DFT results

WNbS2Se2 [P-6m2], substitutional chlorine on the selenium site, 12.5% Cl | rev-vdW-DF2 | lattice constant a: 3.287 Å | lattice constant c: 12.66 Å | mean distance from the doped site to its 3 nearest neighbours: 2.540 Å | change in volume per atom: -0.634 %
CuZrSiAs [P4/nmm], neutral copper vacancy, 32-atom cell, from the pure elements | GGA-PBE (remark: doubtful: it includes the strain energy of another functional's geometry) | formation energy: -0.11 eV
Mg4SeTe3 [P-4m2], P substituting for Se, 1 in 4 | HSE06@PBE | theoretical widest gap near the Fermi level: 1.855 eV | theoretical gap between filled and empty levels: 1.010 eV | net spin moment of the cell: 1 μB | largest spin moment on one atom: 0.203 μB
CuAgBr2 [R3m], (11-20) surface, 8.1 Å film | GGA-PBEsol | ionization energy: 5.43 eV
Al2Ce2GeSi [Imm2], (010) surface, 4.2 Å film | GGA-PBE | mean distance to the nearest neighbour: 2.651 Å | distance between the film's outermost nuclei: 2.610 Å | shortest distance between two atoms: 2.462 Å
PtK2F6 [P-3m1], substitutional oxygen on the fluorine site, 5.56% O | GGA-PBE | net spin moment of the cell: 1 μB | largest spin moment on one atom: 0.690 μB
Ga4TeSe2S [P3m1], neutral antisite gallium on the selenium sublattice (site 2 of 2), 32-atom cell | PBE+D3(BJ) | mean outward shift of the defect site's first shell of neighbours: 0.108 Å | largest shift of a host atom: 0.145 Å
CsCl-type PbLi | GGA-PBE | formation energy: -0.29 eV per atom; vs measured: formation enthalpy = -61.2 kJ/mol (β-brass type, 298 K)
Co, (001)-oriented film, about 10 Å thick, with Cu for the outermost Co | rVV10 (remark: doubtful) | density of states within about 0.2 eV of the Fermi level: 0.986 states/eV per atom | spin polarisation near the Fermi level: -65.82 % | largest spin moment on one atom: 1.586 μB
PbLi2GeS4 [I-42m], (100) surface, 16.2 Å film | r²SCAN | ionization energy: 6.48 eV
SnGeSe4 [P-3m1] | r²SCAN+D3(BJ) (remark: doubtful) | density of states within about 0.4 eV of the Fermi level: 0.154 states/eV per atom
Al3P2As [Imm2], neutral lithium in an interstitial position, 30-atom cell | r²SCAN | largest shift of a host atom: 0.071 Å
ScGe2NbO8 [I-4], neutral Nb-on-Ge antisite (site 1 of 2), 24-atom cell | DFT-LDA | net spin moment of the cell: 1 μB | largest spin moment on one atom: 0.333 μB
Cd3MgSSe3 [R3m], (11-20) surface, 10.6 Å film | RPBE | electron affinity: 3.84 eV
Cu2AgNi [I-4m2], (100) surface, 3.7 Å film | r²SCAN | density of states within about 0.2 eV of the Fermi level: 0.580 states/eV per atom
ZnCdMg6O8 [P2/m], neutral magnesium vacancy (site 4 of 4), 32-atom cell, from the pure elements | WC (remark: doubtful: it includes the strain energy of another functional's geometry) | formation energy: 8.63 eV
Al3GaP3As [R3m], (11-20) surface, 9.7 Å film | DFT-LDA | electron affinity: 4.84 eV
Bi2Se3 [Pnma], (100) surface, 17.5 Å film | WC | ionization energy: 5.27 eV
HfZrSi2 [Pmc21], (010) surface, 5.3 Å film | GGA-PBE | density of states within about 0.2 eV of the Fermi level: 1.048 states/eV per atom
L12 Pt3Pd, (111) surface, 9.1 Å film | GGA-PBE | surface energy: 1.49 J/m²
NiFePdCo [P31m] | PET-OMat-S (machine-learned potential) | formation energy: 0.03 eV per atom
Al2Ga2As3P [Fmm2] | GFN1-xTB (tight binding) | volume: 22.5 Å³ per atom
MoW3Se4Te4 [Pm], neutral antisite tungsten on the tellurium sublattice (site 4 of 4), 24-atom cell, from the pure elements | r²SCAN+rVV10 | formation energy: 4.27 eV
Cr3AlO4Cl4, sheet | r²SCAN (remark: doubtful) | ionization energy: 6.41 eV
zinc-blende CdTe, (110) surface, 7.0 Å film | HSE06@PBE | theoretical smallest direct gap: 2.108 eV; vs measured: bulk CdTe (F-43m): band gap = 1.47 eV (direct)
PdSeO3 [P21/m], two-dimensional crystal, 1 layer | rev-vdW-DF2 (remark: doubtful) | electron effective mass: 2.00 electron masses
Mg3STe2 [P-3m1], (11-20) surface, 8.0 Å film | WC | electron affinity: 3.88 eV
Sn8AuPd [C222] | PET-OMAD-S (machine-learned potential) | shear modulus (Hill average): 11.61 GPa | Young's modulus (Hill average): 32.76 GPa
Ag2Mg [Cmcm] | PW91 | density of states within about 0.2 eV of the Fermi level: 0.324 states/eV per atom
CdNiPt2 [C2/m], (010) surface, 6.9 Å film | r²SCAN | work function: 4.50 eV
Cd5MgSe3Te3 [P3m1], substitutional sulfur on the tellurium site (next to 3 Cd and 1 Mg), 1 in 9 | GGA-PBEsol | substitution energy: -0.68 eV
rock-salt GaN, neutral oxygen in an interstitial position, 32-atom cell, Ga-rich | DFT-LDA (remark: doubtful: it includes the strain energy of another functional's geometry) | formation energy: -0.47 eV